First-principles data

At the r²SCAN+rVV10//rev-vdW-DF2 level, the reaction BHF2* → BHF* + F* on Rh(100) (remark: not checked against measurements) shows a ΔE_r (each adsorbed species calculated separately) of 0.23 eV.
According to RPBE//rev-vdW-DF2, the loss of one H atom from adsorbed HCOOH to the Ir(111) surface, leaving COOH* and H*, at a chlorine precoverage of 7.8 atoms per nm² (periodic surface cell of 1.03 square nanometres) (remark: not checked against measurements; the layer rearranges into a higher form than its reference, and a lower one may exist; the search may have missed a lower arrangement of the layer) has a ΔE_r (each adsorbed species calculated separately) of 0.58 eV.
At the rev-vdW-DF2 level, the reaction NiCpN* → Ni(Cp)* + N* on Al-terminated NiAl(100) (remark: this method puts whole depositions too far uphill) shows a ΔE_r (each adsorbed species calculated separately) of -1.24 eV.
At the RPBE//rev-vdW-DF2 level, the reaction OH* → H* + O* on Al/Cu-terminated θ-CuAl2(101) (remark: not checked against measurements) shows a ΔE_r (each adsorbed species calculated separately) of -0.35 eV.